Computed values

amorphous phase of In-Ga-Zn-O with 1:2:1 cation stoichiometry, O atom (bonded to 3 Ga; 3.39 Å from the defect) at interstitial H (charge -1; as H on metal; nearest metals In at 1.8 Å, In at 2.6 Å, In at 3.2 Å, In at 3.4 Å and Ga at 3.4 Å) / LAK on r²SCAN geometries (remark: such values missed their lab check; a learned potential made the glass; usually not the lowest form at this charge) / ¹⁷O C_Q 5.52 MHz
reaction Ti(CH3CH(CH3)O)4(NH2)* → Ti(CH3CH(CH3)O)4(NH)* + H* on N/Ti-terminated TiN(100) / harmonic transition-state theory on r²SCAN+rVV10//rev-vdW-DF2 (remark: the same calculation in rev-vdW-DF2 missed its lab check on barriers) / log₁₀ of the forward rate constant k_f (s⁻¹) at 200 °C -0.2 / log₁₀ of the forward rate constant k_f (s⁻¹) at 300 °C 2.2 / log₁₀ of the forward rate constant k_f (s⁻¹) at 400 °C 3.9 / log10 of the reverse rate constant in s⁻¹ at 300 °C, per site at unit coverages 7.1
dissociative attachment process e + SeBr3 → Br + SeBr2⁻ in the gas phase / ωB97M-V//ωB97X-D3(BJ) (remark: not checked against measurements) / thermochemical threshold E_th(0 K) -1.92 eV
breaking of the silicon-silicon bond in Si(SiH3)2(OH)-SiH3 (a molecular model of silicon) by HF under aqueous conditions, 6 added explicit waters, c(etchant) = 1 mol/L, along the associative path / PBE0-D3(BJ)/SMD//B3LYP-D4 (remark: this method missed its lab check) / free energy of the pre-reaction complex with respect to the isolated reactants at 25 °C 19.1 kJ/mol / free energy of the Si–F bond-forming transition state TS1 relative to the isolated reactants at 25 °C 62.6 kJ/mol / ΔG for forming the first intermediate, an adduct, from the separate reactants at 25 °C 54.8 kJ/mol / G_rel of the second TS (Si–Si bond rupture, 25 °C, zero at the isolated reactants) 98.8 kJ/mol / Gibbs energy of the 2nd intermediate with respect to the infinitely separated reactants at 25 °C (bond ruptured, new group attached to the centre) 85.8 kJ/mol / relative Gibbs energy of the post-reaction complex (25 °C, separated reactants as zero) -54.3 kJ/mol
atomic chlorine adsorbed as a layer on Co/Si-terminated CoSi2(110), slab area 1.21 × 10⁻¹⁴ cm² per cell / r²SCAN+rVV10//rev-vdW-DF2 (remark: not checked against measurements; lies above a mixture of thinner and denser layers in rev-vdW-DF2) / ΔE_f per adsorbate at 12.4 nm^-2 vs. Cl2(g), mean -1.59 eV
clean NiAl(110) slab, Mo atom (bonded to 2 O and 2 Cl, and to Ni of the surface) of intact adsorbed MoO2Cl2, areal coverage of 1.08 per square nanometer / RPBE ΔSCF on r²SCAN+rVV10 geometries (remark: its lab check passed, but had no case like this; its calibration, in a metal, may not carry over; less sure for a transition metal in a compound) / Mo 3d5/2 XPS peak position on a Fermi-referenced binding-energy scale calibrated with one measured line 229.11 eV
precursor complex in the gas-phase ligand metathesis of NbBr5 with AlCl3 giving NbBr4Cl and AlBrCl2, 2S+1 = 1 / ωB97X-D3(BJ) / distance between the Nb and Br atoms whose bond is broken in the reaction 2.63 angstrom / Mayer bond order for the niobium–bromine bond that undergoes cleavage in the reaction 0.71 / distance between the Al and Cl atoms whose bond is broken in the reaction 2.11 angstrom / Mayer bond order for the aluminum–chlorine bond that undergoes cleavage in the reaction 1.11 / distance between the Nb and Cl atoms that become bonded in the reaction 4.07 angstrom / MBO of the Nb–Cl bond that forms in the reaction 0.03
bare MgO(100), one impact of a neutral 35 eV Ar atom, incident along the normal, on a line that passes 1.09 Å from O at the top and 1.11 Å from Mg at the top, slab at 0 K / r²SCAN molecular dynamics (remark: the total energy wasn't well conserved; one trajectory, not a mean) / residual kinetic energy of the retained atoms when the run ends at 260 fs 9.69 eV / end-of-run PE gain (after 260 fs) 11.11 eV / dissipated energy E_diss from damping that mimics the surrounding solid (end of run, 260 fs) 7.91 eV
MoCp(CO)2(NO) adsorbed on Mo(110) precovered with 4.6 H per nm², slab area 1.75 × 10⁻¹⁴ cm² per cell / r²SCAN+rVV10//rev-vdW-DF2 (remark: the same calculation in rev-vdW-DF2 missed its lab check on clean surfaces) / chemisorption or physisorption energy (negative if bound) -6.73 eV
otherwise Cl-covered Si(001)-2×1, reaction SiHCl(g) → SiHCl* (addition to dangling bonds; the Si atom bridges the two sites) at the two atoms of one dimer (bare Ge and bare Ge), 2.36 nm² cell / HSE06-D3(BJ)//r²SCAN+rVV10 (remark: not checked against measurements) / E(product) − E(separated reactants) -3.00 eV
an extra Ga atom in amorphous silicon oxycarbide with 9% C and no H, mean over cells' lowest sites / DFT-r2SCAN (remark: not checked against measurements; the glass is a bond-switching model; charge or spin leaves the guest in some cells; inside a band) / (3+/2+) thermodynamic transition level above the valence band edge -0.11 eV
low-density a-InGaZnO4 model with ρ = 5.24 g·cm⁻³, O atom (bonded to 1 In, 1 Ga and 1 Zn at 1.81 to 2.08 Å), quenched structure 4, no defects / LAK on r²SCAN geometries (remark: such values missed their lab check; a learned potential made the glass) / ¹⁷O C_Q 5.80 MHz
otherwise H-covered Si(110), band of the Si-H stretch of SiH bonded to three Si (2 modes per cell) at the reacting site before the step SiH3* → SiH* + H2(g) (at two bonded surface atoms (Si-SiH3 and Si-H)), 1.3 nm² cell / DFT-PBEsol / average length of the stretching bonds 1.508 angstrom
β-silicon nitride, defect pair of a vacant silicon site and the oxygen interstitial, charge +3, C1 symmetry, local vibrational mode: the only one, mostly of atoms other than the defect's O / HSE06 at r²SCAN's lattice / ν_harm 1260 1/cm
α-quartz silica [P3221], defect pair of carbon on the oxygen site and hafnium on the silicon site, charge +1, C1 symmetry, local vibrational mode: the only one, mainly a stretch of O-C / DFT-r2SCAN (remark: its lab check passed, but had no case like this) / harmonic isotopic shift Δν relative to ¹²C on ¹³C labeling of the defect's C atom -28.8 1/cm / ¹⁶O → ¹⁸O isotope shift of the harmonic frequency for an O atom 1.37 Å from the defect C atom -21.4 1/cm
aqueous-phase peroxyacetic acid oxidation of the Si-H bond in a SiH(GeH3)2-H cluster representing SiGe, 3 extra explicit waters, c(etchant) = 1 mol/L, oxidation in one step / r²SCAN-D4/SMD//B3LYP-D4 (remark: this method missed its lab check) / free energy of the pre-reaction complex with respect to the isolated reactants at 25 °C 24.1 kJ/mol / ΔG‡ vs separated reactants (Si–O and H–O formation, Si–H and O–O cleavage, transfer of 2 H, 25 °C) 77.6 kJ/mol / relative Gibbs energy of the post-reaction complex (25 °C, separated reactants as zero) -381.7 kJ/mol
Cu2O(100) with 5.6 bridging OH per nm² (a model of copper's native oxide), bis(ethylcyclopentadienyl)ruthenium adsorbed, 1.43 nm² cell / transition-state theory on rev-vdW-DF2//r²SCAN+rVV10 (remark: not checked against measurements) / Arrhenius parameter E_a of molecular desorption at 250 °C 0.77 eV / log10 k_des (k_des in s⁻¹) for desorption of the intact molecule at 150 °C 8.5 / log10 k_des (k_des in s⁻¹) for desorption of the intact molecule at 250 °C 10.3 / log10 k_des (k_des in s⁻¹) for desorption of the intact molecule at 350 °C 11.5 / log10 k_des (k_des in s⁻¹) for desorption of the intact molecule at 450 °C 12.3
gaseous ZrFCl3, name: trichlorofluorozirconium / PBE0-D3(BJ)//ωB97X-D3(BJ) / vertical ionisation energy (VIE) 11.60 eV
product complex of the gas-phase ligand exchange MoO2(acac)2 + Si2H6 → MoH(O)2(acac) + CH3C(O)CHC(CH3)OSiH2SiH3, singlet; acac: acetylacetonate / PW6B95-D3(BJ)//ωB97X-D3(BJ) (remark: not checked against measurements) / enthalpy minus the summed enthalpies of the isolated reactants, all at 298 K 23.4 kJ/mol
reaction CH3C(CH2)CHC(CH2)(CH3)O* → dmpd* + O* on Ru(10-15), dmpd: 2,4-dimethylpentadienyl / rev-vdW-DF2 / C-O bond length in the transition state (breaking bond) 1.99 angstrom / imaginary frequency of the transition state (magnitude, rigid slab) 370 1/cm / net QTAIM charge on the adsorbate in the transition state -1.03 e / zero-point energy correction to the forward activation energy -0.06 eV
H-free amorphous silicon oxycarbide with 9 at.% C (Si42C10O64 model), one Cl2 molecule, one amorphous cell, at its Si10C1O9 ring bottleneck, nearest atom 2.39 Å from the center in the gas-free matrix, minimum penetrant–matrix distance Cl–O 2.62 Å / rev-vdW-DF2 on r²SCAN+rVV10 geometries (remark: not checked against measurements; the glass is a bond-switching model; for the intact gas, which may also react with the glass) / permeation barrier (highest point on the lowest-barrier path through the glass, relative to the free gas) 1.07 eV / overall diffusion barrier along the optimal minimum-energy path (MEP) through the glass, referenced to the lowest-energy site 1.71 eV
the aqueous reaction H2O + SiH(OH)2(GeH3) → Si(OH)3(GeH3) + H2, undissociated molecules at 1 mol/L in pure water, no explicit solvent / ωB97M-V/C-PCM//B3LYP-D4 (remark: checked against only a few measurements) / change in Gibbs energy on reaction at 25 °C -98.1 kJ/mol
Pd3In [Pm-3m] / RPBE + Boltzmann transport (remark: the same calculation in r2SCAN missed its lab check) / phonon-limited electrical resistivity at 295 K 12.2 micro-ohm cm / phonon-limited electrical resistivity at 373 K 15.6 micro-ohm cm / phonon-limited electrical resistivity at 673 K 27.6 micro-ohm cm
anatase titanium dioxide, iron on the titanium site, charge +2, spin 2, about Cs symmetry, nucleus: Ti with 6 O at 1.89 to 2.03 Å, 3.02 Å from the atom with the most spin / r²SCAN on HSE06 geometries (remark: not checked against measurements; a lower, rearranged state exists; the sign means little, as η is near 1) / ⁴⁷Ti quadrupolar coupling constant -8.27 MHz